We ran DFT (r2SCAN) on MgHg₃S₄ (space group P4̄3m) and found that its bulk modulus is 59 GPa.